Simulation summary

[HSE06] theta-Al2O3 in C2/m, Si on Al's site next to Si on Al's site, charge +1, spin 1/2, on the Al site with 4 O at a mean 1.77 Å and the Al site with 4 O at a mean 1.77 Å, about Cs symmetry, nucleus: Si with 4 O at 1.67 to 1.73 Å, part of the defect and with the most spin, mean of 2 alike (remark: this charge is never the stable one): local spin population from Voronoi analysis = 0.267 electrons, s contribution to the site's PAW-sphere spin magnetisation = 0.033 electrons, PAW-sphere p spin population of the atom = 0.061 electrons, N_d↑ − N_d↓ in the atom's PAW sphere = 0.032 electrons
[r2SCAN] a-In-Zn-O (cation ratio In:Zn = 1:1), O atom (bonded to 1 In and 2 Zn; to 2 In and 2 Zn without the defect; 3.13 Å from the defect) at an O vacancy holding one H (charge -1; as H on metal; the missing O was bonded to 1 In and 2 Zn; nearest metals Zn at 1.8 Å, In at 2.4 Å, Zn at 2.4 Å, In at 3.4 Å and Zn at 3.7 Å) (remark: such values missed their lab check; a learned potential made the glass; it may ionize in a larger cell; metals trap two of the electrons, and in HSE06 such forms are almost never as stable as charge +1): C_Q(¹⁷O) = 4.63 MHz, quadrupole asymmetry parameter η = 0.50
[DD-PBE0 on HSE06 geometries] wurtzite gallium mononitride in P63mc, hexagonal, complex formed by Be at the Ga position and P at the N position, charge 0, spin 1/2, about Cs symmetry, nucleus: P with 3 Ga at 2.24 to 2.25 Å and 1 Be at 2.25 Å, part of the defect and with the most spin (remark: the isotropic part lacks core polarization): ³¹P isotropic hyperfine interaction a_iso = 248 MHz, b(³¹P) (A∥ = a + 2b) = 192 MHz
[harmonic transition-state theory on r2SCAN+rVV10//rev-vdW-DF2] hydrogen loss from adsorbed CH2OH (CH2OH* → CHOH* + H*) on the Si/Ti-terminated C54-TiSi2(131) slab with bulk axes a < b < c (remark: the same calculation in rev-vdW-DF2 missed its lab check on barriers): decadic logarithm of the forward rate coefficient in s⁻¹ at 200 °C = 3.8, decadic logarithm of the forward rate coefficient in s⁻¹ at 300 °C = 5.4, decadic logarithm of the forward rate coefficient in s⁻¹ at 400 °C = 6.4, log10 of the reverse reaction rate per site in s⁻¹ at unit coverages and 300 °C = 7.2
[optB88-vdW//rev-vdW-DF2] CH3OH adsorbed on Rh(211) precovered with 5.6 Cl per nm², 1.07 nm² cell (remark: the same calculation in rev-vdW-DF2 missed its lab check on clean surfaces): energy of adsorption (negative = exothermic) = -0.84 eV, coverage-induced change in adsorption energy from the clean surface (positive if weaker) = 0.02 eV
[HISS] diamond cubic elemental silicon, complex formed by a substitutional Bi dopant and F at an interstitial site, net spin moment: 0 μB for charge +2, 1 μB for charge +1 (remark: one charge is never the lowest (negative U); the pair isn't bound at some charges; this method missed its lab check): trap level E_t − E_v (2+/+) = 1.04 eV, trap depth E_c − E_t (2+/+) = 0.38 eV
[HSE06] rutile TiO2 in P42/mnm, Pd on Ti's site, charge +1, spin 1/2, about C1 symmetry, nucleus: O with 3 Ti at 1.92 to 2.03 Å, 2.74 Å from the atom with the most spin, mean of 2 alike (remark: a lower, rearranged state exists): PAW-sphere p spin population of the atom = 0.025 electrons
[rev-vdW-DF2] the reaction Si2H6* → 2 SiH3* on Mo(321) precovered with 5.4 Si per nm², 1.11 nm² cell (remark: this method missed its lab check on clean surfaces' barriers; an adsorbate has partly split; it may split as it lands; the barrier may be far too high, as the top wasn't joined to the reactant; no saddle, as the path falls straight to the products; further bonds break past the saddle): E_max(proposed path) − E(adsorbed reactant) = 0.87 eV
[PBEsol] S diffusion in bulk Ru (remark: the same calculation in r2SCAN missed its lab check): Q (formation + migration) = 3.23 eV
[r2SCAN with a full core hole] a-Ga-Zn-O (cation ratio Ga:Zn = 1:5), O atom (neighbours Zn at 1.89 Å (which has 4 O), Ga at 1.90 Å (5 O), Zn at 1.94 Å (4 O); 3.5 Å from the defect) at an O vacancy (charge 0; the missing O was bonded to 1 Ga and 3 Zn; nearest metals Zn at 1.6 Å, Ga at 1.6 Å, Zn at 2.4 Å, Zn at 2.4 Å and Ga at 3.2 Å), 1 eV smearing, energy calibration from the experimental ZnO peak position (remark: such values missed their lab check; a learned potential made the glass): O K-edge absorption onset at a cross section of 0.25 Mb = 531.75 eV, spectral centroid E_c of the oxygen K-edge absorption in the range 528 to 548 eV = 538.86 eV, X-ray absorption peak energy E_p (O K edge, 1st of 4 peaks) = 534.7 eV, O K-edge NEXAFS peak energy (2nd peak out of 4) = 538.4 eV, position of the 3rd of 4 oxygen K-edge X-ray absorption peaks = 542.6 eV, location of the 4th of 4 maxima in the O K-edge absorption cross-section = 547.4 eV
[HSE06 on r2SCAN geometries] amorphous phase of In-Ga-Zn-O with 2:1:3 cation stoichiometry, O atom (bonded to 2 In, 1 Ga and 1 Zn; 2.90 Å from the defect) at an O vacancy (charge 0; the missing O was bonded to 2 In and 2 Zn; nearest metals In at 1.6 Å, Zn at 1.8 Å, In at 2.3 Å, Zn at 2.5 Å and Zn at 3.4 Å) (remark: such values missed their lab check; a learned potential made the glass): C_Q(¹⁷O) = 1.77 MHz
[LAK on r2SCAN geometries] a-In-Zn-O (cation ratio In:Zn = 5:1), O atom (bonded to 4 In; 3.42 Å from the defect) at interstitial H (charge -1; as H on metal; nearest metals In at 1.8 Å, In at 2.1 Å, In at 2.8 Å, In at 3.1 Å and In at 3.2 Å) (remark: such values missed their lab check; a learned potential made the glass; usually not the lowest form at this charge): C_Q(¹⁷O) = 1.34 MHz